- CdSbS2Br (C2/m), neutral Br vacancy, 30-atom cell, from the pure elements: DFT-LDA formation enthalpy 2.98 eV
- trigonal Mg$_{3}$CdZn$_{2}$O$_{6}$ (P3m1, No. 156): DFT-LDA (remark: doubtful) static dielectric constant 7.7